Calculated properties

Within Boltzmann equation in r²SCAN+U, with Cs's mass set to 23, CsNiO2 (space group C2/m) (temperature: 300, mass of: Cs, mass: 23.0) (remark: without scattering by spins) is found to have a b-axis lattice thermal conductivity κ_l at T = 300 K from Boltzmann transport theory in r2SCAN+U, with one element assigned a different mass of 1.11 W/m-K and a phonon thermal conductivity in the c direction at 300 K from the BTE with r2SCAN+U force constants and an artificial mass for one element of 10.05 W/m-K. Within Boltzmann equation in r²SCAN+U, with O's mass set to 8, double perovskite Ba2MnWO6 (temperature: 300, mass of: O, mass: 8.0) (remark: without scattering by spins) is found to have a b-axis lattice thermal conductivity κ_l at T = 300 K from Boltzmann transport theory in r2SCAN+U, with one element assigned a different mass of 4.72 W/m-K and a phonon thermal conductivity in the c direction at 300 K from the BTE with r2SCAN+U force constants and an artificial mass for one element of 4.72 W/m-K. NiGe(BO3)2 (space group R-3) (temperature: 300, mass of: Ge, mass: 118.7) was studied in Boltzmann equation in r²SCAN+U, with Ge's mass set to 118.7 (remark: without scattering by spins), where its b-axis lattice thermal conductivity κ_l at T = 300 K from Boltzmann transport theory in r2SCAN+U, with one element assigned a different mass equals 21.20 W/m-K and its phonon thermal conductivity in the c direction at 300 K from the BTE with r2SCAN+U force constants and an artificial mass for one element equals 15.09 W/m-K. NiO (space group Fm-3m) (temperature: 300, mass of: Ni, mass: 24.3) was studied in Boltzmann equation in r²SCAN+U, with Ni's mass set to 24.3 (remark: without scattering by spins), where its b-axis lattice thermal conductivity κ_l at T = 300 K from Boltzmann transport theory in r2SCAN+U, with one element assigned a different mass equals 79.23 W/m-K and its phonon thermal conductivity in the c direction at 300 K from the BTE with r2SCAN+U force constants and an artificial mass for one element equals 79.23 W/m-K. Within Boltzmann equation in r²SCAN+U, with Pt's mass set to 58.7, CdNiPtO4 (space group P4122) (temperature: 300, grain: 50, mass of: Pt, mass: 58.7) (remark: without scattering by spins) is found to have a b-axis lattice thermal conductivity κ_l at T = 300 K from Boltzmann transport theory in r2SCAN+U, with one element assigned a different mass of 11.81 W/m-K, a phonon thermal conductivity in the c direction at 300 K from the BTE with r2SCAN+U force constants and an artificial mass for one element of 13.56 W/m-K and an orientation-averaged lattice thermal conductivity κ_lat with boundary scattering in 50 nm grains and a modified mass for one element (r²SCAN+U, BTE, T = 300 K) of 4.22 W/m-K. Within Boltzmann equation in r²SCAN+U, with Be's mass set to 27, CuBeO2 (space group P42/mmc) (temperature: 300, mass of: Be, mass: 27.0) (remark: without scattering by spins) is found to have a b-axis lattice thermal conductivity κ_l at T = 300 K from Boltzmann transport theory in r2SCAN+U, with one element assigned a different mass of 69.01 W/m-K and a phonon thermal conductivity in the c direction at 300 K from the BTE with r2SCAN+U force constants and an artificial mass for one element of 39.32 W/m-K. trirutile Ta2VO6 (temperature: 300, grain: 50, mass of: Ta, mass: 51.0) was studied in Boltzmann equation in r²SCAN+U, with Ta's mass set to 51 (remark: without scattering by spins), where its b-axis lattice thermal conductivity κ_l at T = 300 K from Boltzmann transport theory in r2SCAN+U, with one element assigned a different mass equals 11.30 W/m-K, its phonon thermal conductivity in the c direction at 300 K from the BTE with r2SCAN+U force constants and an artificial mass for one element equals 10.73 W/m-K and its orientation-averaged lattice thermal conductivity κ_lat with boundary scattering in 50 nm grains and a modified mass for one element (r²SCAN+U, BTE, T = 300 K) equals 6.15 W/m-K. Within Boltzmann equation in r²SCAN+U, with Mg's mass set to 58.7, MgNiO2 (space group R-3m) (temperature: 300, mass of: Mg, mass: 58.7) (remark: without scattering by spins) is found to have a b-axis lattice thermal conductivity κ_l at T = 300 K from Boltzmann transport theory in r2SCAN+U, with one element assigned a different mass of 25.23 W/m-K and a phonon thermal conductivity in the c direction at 300 K from the BTE with r2SCAN+U force constants and an artificial mass for one element of 26.52 W/m-K. NiPdO2 (space group Pmmm) (temperature: 300, mass of: O, mass: 32.0) was studied in Boltzmann equation in r²SCAN+U, with O's mass set to 32 (remark: without scattering by electrons), where its b-axis lattice thermal conductivity κ_l at T = 300 K from Boltzmann transport theory in r2SCAN+U, with one element assigned a different mass equals 60.15 W/m-K and its phonon thermal conductivity in the c direction at 300 K from the BTE with r2SCAN+U force constants and an artificial mass for one element equals 57.78 W/m-K. Ba6Ni5O15 (space group R32) (temperature: 300, mass of: Ba, mass: 87.6) was studied in Boltzmann equation in r²SCAN+U, with Ba's mass set to 87.6 (remark: without scattering by spins), where its b-axis lattice thermal conductivity κ_l at T = 300 K from Boltzmann transport theory in r2SCAN+U, with one element assigned a different mass equals 2.09 W/m-K and its phonon thermal conductivity in the c direction at 300 K from the BTE with r2SCAN+U force constants and an artificial mass for one element equals 2.96 W/m-K. KAlV3O8 (space group Cm) (temperature: 300, mass of: K, mass: 85.5) was studied in Boltzmann equation in r²SCAN+U, with K's mass set to 85.5 (remark: without scattering by spins), where its b-axis lattice thermal conductivity κ_l at T = 300 K from Boltzmann transport theory in r2SCAN+U, with one element assigned a different mass equals 9.78 W/m-K and its phonon thermal conductivity in the c direction at 300 K from the BTE with r2SCAN+U force constants and an artificial mass for one element equals 3.43 W/m-K.